ωB97X-D3(BJ) predicts that gaseous SiCl3NH2 has an electric dipole magnitude of 2.45 D. DFT-HSE06 gives platinum in an interstitial position (Pt(i)) in rhombohedral Sb2Te3 (#166) a nearest-neighbor Pt-Te distance (charge state 0) of 2.55 Å. rev-vdW-DF2 gives solid Hf(C7H7)(C5H5) (C7H7 has SMILES C1=CC=C[CH-]C=C1) (molecular crystal (Pnma, 4 f.u. per primitive cell), hypothetical packing transplanted from the Zr analogue) (remark: this method missed its lab check on differences between like compounds; melting and decomposition are ignored; this method overstates metal-organics' vapor pressures, on average over tenfold; a very soft mode may overstate the entropy and pressure; this functional's sublimation energies depend on the pseudopotentials) a log10 VP (Pa, 100 °C) of 0.7. HSE06 (relaxed in HSE06) predicts that interstitial H in amorphous In2O3 (in cells of 150 atoms) (number of atoms: 150, sample index: 3, Fermi level: CBM, reference: ½H2) (remark: a learned potential made the glass; not checked against measurements) has a minimum formation energy among the sites for charge +1 of -1.64 eV, a formation energy E_f at the most favorable site for charge -1, with the -1 state restricted to the hydride of 1.45 eV and a ΔE_f of OH adjacent to two trapped electrons at its lowest-energy site (q = -1) of 1.34 eV. DFT-r2SCAN predicts that the 10 non-hydroxyl O atoms (those within 4 Å of the defect) at interstitial H (charge -1; as a hydroxyl; nearest metals Zn at 2.6 Å, Zn at 2.6 Å, Zn at 2.6 Å, Ga at 2.6 Å and Zn at 2.8 Å) in amorphous In-Ga-Zn oxide (In:Ga:Zn = 1:3:6) (remark: not checked against measurements; a learned potential made the glass; it may ionize in a larger cell; metals trap two of the electrons, and in HSE06 such forms are almost never as stable as charge +1; includes a lasting rearrangement of the glass; without the cell's charged background, about 0.2 eV higher per unit of positive charge) has a mean initial-state ΔE_B(O 1s) relative to the same atoms with no defect of -0.07 eV. DFT (LDA) predicts that perovskite BaZrO3 with 1 Zr substituting for Ba and 1 Ba vacancy per 8 formula units (most stable configuration found, relaxed to zero stress, Pmm2, a_pc ≤ b_pc ≤ c_pc, single-domain at 0 K, fixed strain) (remark: the same calculation in r2SCAN+rVV10 missed its lab check; the cell is polar, so this may be a frozen ferroelectric's response) has a mean static dielectric constant ε_0 of 32.0, a static dielectric tensor component ε_aa of 28.6, a static dielectric constant along b of 33.4 and an ε_c(0) of 34.0. DFT-r2SCAN gives a Zn atom (bonded to 4 O; 2.62 Å from the defect) at interstitial H (charge -1; as a hydroxyl; nearest metals In at 2.6 Å, Zn at 2.6 Å, Zn at 2.6 Å, In at 2.7 Å and In at 2.8 Å) in non-crystalline In–Ga–Zn oxide with [In]:[Ga]:[Zn] = 2:1:2 (remark: not checked against measurements; a learned potential made the glass; it may ionize in a larger cell; metals trap two of the electrons, and in HSE06 such forms are almost never as stable as charge +1; without the cell's charged background, about 0.2 eV higher per unit of positive charge; with the core hole its sign may differ) an initial-state Zn 1s core-level shift (CLS) from the mean Zn binding energy in the defect-free film of 0.10 eV and a ΔE_B(Zn 1s, initial state) with respect to the same site in the defect-free cell of 0.06 eV. HSE06-D3(BJ)//r2SCAN+rVV10 predicts that the etch step (*Si)2(*SiH)SiH + H(g) → (*Si)2SiH2 + *SiH (H• breaking the Si-Si dimer bond; doped with P; P in place of a subsurface Si, two bonds from the site) on (2×1) Si(100) with one hydrogen atom chemisorbed on each atom of the surface dimers (1.18 nm² slab model) (remark: a state is metallic, and so sensitive to the k-mesh; its electronic state is in doubt; its k-points omit Γ, so the gap may be too wide) has a theoretical pre-reaction bandgap of the thin slab with surface states of 0.00 eV. DFT-HSE06 gives gold replacing boron (Au(B)) in c-BN (chemical potentials referenced to the elemental phases) (remark: not checked against measurements) a formation energy with the Fermi level at midgap of 14.71 eV, a stable charge state q at midgap E_F of -1 e, a formation energy E_f of the defect with charge +1 for a Fermi level at the top of the valence band of 13.32 eV, a formation energy E_f of the defect with charge 0 for a Fermi level at the top of the valence band of 14.93 eV and a formation energy E_f of the defect with charge -1 for a Fermi level at the top of the valence band of 17.60 eV. DFT-r2SCAN gives an O atom (bonded to 3 In; 2.38 Å from the defect) at interstitial H (charge -1; as a hydroxyl; nearest metals Ga at 2.4 Å, In at 2.7 Å, Ga at 3.0 Å, Ga at 3.3 Å and Ga at 3.4 Å) in non-crystalline In–Ga–Zn oxide with [In]:[Ga]:[Zn] = 1:4:1 (remark: not checked against measurements; a learned potential made the glass; metals trap two of the electrons, and in HSE06 such forms are almost never as stable as charge +1; includes a lasting rearrangement of the glass; without the cell's charged background, about 0.2 eV higher per unit of positive charge; with the core hole its sign may differ) an initial-state O 1s core-level shift (CLS) from the mean O binding energy in the defect-free film of -0.32 eV and a ΔE_B(O 1s, initial state) with respect to the same site in the defect-free cell of 0.46 eV. DFT-HSE06 gives interstitial H near the HfO2/In-terminated InAs(001) interface (1.3 Å into the InAs from interface 1, the upper cation-terminated (001) face of InAs against HfO2, bonded to 1 O at charge +1, bonded to 1 O at charge -1) (remark: one site in one model; the H stays a proton, with its electrons on the stack's own atoms; its depth differs with its charge) a net magnetic moment (spin only) in charge state -1 of 0.00 μ_B, a length of the shortest bond formed by the H atom, with O, charge state -1 of 0.982 Å and an intrinsic atomic orbital charge, H atom, q = -1 of 0.38 e. r2SCAN+rVV10 gives a zero-bias MIM junction of FE ZrO2(001) (Pca2_1) with Mo(110) on both sides (10 cation planes thick, bcc Mo strained to fit the film, abrupt single-domain model, polarization counted from cubic fluorite, at the interface that the polarization points toward) (remark: not checked against measurements; the film reconstructed here) an O(film)–Mo(electrode) contacts per unit interface area of 11.3 per nm², a min. contact length (film O to electrode Mo) of 2.08 Å, an average O(film)–Mo(electrode) contact distance of 2.16 Å, a Zr(film)–Mo(electrode) contacts per unit interface area of 27.5 per nm², a min. contact length (film Zr to electrode Mo) of 2.79 Å and an average Zr(film)–Mo(electrode) contact distance of 3.23 Å. HISS gives Zn on Al's site near the interface of amorphous Al2O3 on amorphous InGaZnO4 (1.3 Å into the amorphous Al2O3 from interface 2, at a site bonded to 4 O) (remark: one site in one model; shallow levels aren't counted) an energetically favored charge state with the Fermi level at the top of the valence band of amorphous InGaZnO4 of 0.00 e and a stable charge state at the CBM of amorphous InGaZnO4 of -1 e. DFT-r2SCAN predicts that the barium-hydrogen pair (Ba(Hf)–H(i)) in monoclinic HfO2 (total magnetization (μB): 1 for q = -2, 0 for q = -3) (remark: one charge is never the lowest (negative U); the host also self-traps holes; such energies were too low in their lab check) has a vertical emission energy for radiative capture of a hole by the defect in charge state -3 of 0.59 eV and a vertical optical transition energy for hole ionization at q = -2 of 3.56 eV. PBEsol on HSE06 geometries predicts that chromium replacing tin (Cr(Sn)) in cassiterite (SnO2) (charge 0, spin 1, about D2h symmetry, nucleus: Cr with 6 O at 1.93 to 1.96 Å, part of the defect and with the most spin) (remark: not checked against measurements) has a nuclear quadrupole coupling e²qQ/h of ⁵³Cr of 31.3 MHz. G0W0@ωB97X-D3(BJ)//ωB97X-D3(BJ) predicts that gaseous Ru(PhEt)(C4H6) (name: (butadiene)(ethylbenzene)ruthenium) (remark: not checked against measurements) has an IE of occupied level 19, numbered from the top with degenerate levels merged of 19.2 eV, an IE of occupied level 20, numbered from the top with degenerate levels merged of 19.8 eV, an IE of occupied level 21, numbered from the top with degenerate levels merged of 20.0 eV, an IE of occupied level 22, numbered from the top with degenerate levels merged of 20.9 eV, an IE of occupied level 23, numbered from the top with degenerate levels merged of 21.9 eV and an IE of occupied level 24, numbered from the top with degenerate levels merged of 23.4 eV. DFT-r2SCAN predicts that cleavage through a sheet of Pd on Cu sites in the (100) plane of Cu (Fm-3m) (3.92 Pd per nm² or 1 per 4 primitive cells of the plane, neutral cell, cut between atomic planes 1.79 Å apart) has an unrelaxed E_sep (opening δ = 0.25 Å) of 0.268 J m-2, an unrelaxed E_sep (opening δ = 0.45 Å) of 0.692 J m-2, an unrelaxed E_sep (opening δ = 0.55 Å) of 0.927 J m-2, an unrelaxed E_sep (opening δ = 0.65 Å) of 1.162 J m-2, an unrelaxed E_sep (opening δ = 0.9 Å) of 1.713 J m-2 and an unrelaxed E_sep (opening δ = 1.4 Å) of 2.524 J m-2. DFT-r2SCAN predicts that Si substituting for Ti at the Σ5 (310)[001] symmetric tilt grain boundary in rock-salt TiN (one solute atom per 0.57 nm²) (remark: not checked against measurements) has a solute binding energy at the most stable site relative to a substitutional site in bulk TiN, negative if bound of -0.46 eV. RPBE on r2SCAN geometries gives hafnium diffusing by the vacancy mechanism in ScAl (#221) (Sc-site substitutional–vacancy pair, vacancy also on the Sc site) (remark: not checked against measurements; the whole cell distorts, so it may depend on the cell's size; activation energies built on it missed their lab check) a barrier to long-range 3D migration of 1.49 eV and a highest transition-state energy among the impurity hops, referenced to the ground-state impurity–vacancy complex of 1.49 eV. HSE06 band edges on the r2SCAN+rVV10 line-up gives a shorted capacitor of polar (Pca21) HfO2 (001) between N-ended TaN(111) electrodes (8 cation planes thick, rock-salt TaN strained to fit the film, abrupt single-domain model, polarization counted from cubic fluorite) (remark: this method missed its lab check; an electrode reconstructed) a hole Schottky barrier height with polarization pointing toward the interface of 2.25 eV. HISS gives an S vacancy decorated with 2 H atoms in the interfacial region of amorphous HfO2 on monolayer MoS2 (within 1L MoS2, 1.5 Å away from interface no. 1) (remark: one site in one model; the passivant doesn't stay bonded at the defect; its depth differs with its charge; the same calculation in HSE06 missed its lab check) a CTL (+3/+2) referenced to the VBM of single-layer MoS2 of 0.01 eV. HSE06 on r2SCAN geometries gives an O atom (bonded to 2 In and 2 Zn; 2.71 Å from the defect) at an O vacancy with one H 3.5 Å away (charge -1; as H on metal; the missing O was bonded to 1 In and 3 Zn; the metals nearest to the vacant site are Zn at 1.5 Å, Zn at 2.0 Å, Zn at 2.1 Å, In at 2.1 Å and In at 3.5 Å) in amorphous In-Zn mixed oxide with a molar In-to-Zn ratio of 1:3 (remark: such values missed their lab check; a learned potential made the glass; it may ionize in a larger cell; metals trap two of the electrons, and in HSE06 such forms are almost never as stable as charge +1) an oxygen-17 quadrupolar coupling C_Q of -1.73 MHz. RPBE//rev-vdW-DF2 predicts that SiClI_ad → SiCl_ad + I_ad on the (010) facet of ScSi terminated by both Sc and Si (axis lengths c < a < b) has an intrinsic activation energy of the surface step, from the adsorbed reactant of 0.21 eV. HISS gives the cadmium-cadmium pair (Cd(Ga)–Cd(Ga)) in wurtzite GaN (total magnetization (μB): 2 for q = 0, 1 for q = -1) (remark: such values missed their lab check) a reorganization energy in charge state 0, from the optimized geometry of charge state -1 of 0.45 eV, a dimensionless Huang–Rhys coupling constant S for the defect relaxing in charge state 0 from its charge -1 geometry of 12, an effective phonon energy ħΩ in charge state 0, along the 0/-1 configuration coordinate of 29 meV, a reorganization energy in charge state -1, from the optimized geometry of charge state 0 of 0.64 eV, a dimensionless Huang–Rhys coupling constant S for the defect relaxing in charge state -1 from its charge 0 geometry of 15 and an effective phonon energy ħΩ in charge state -1, along the 0/-1 configuration coordinate of 36 meV.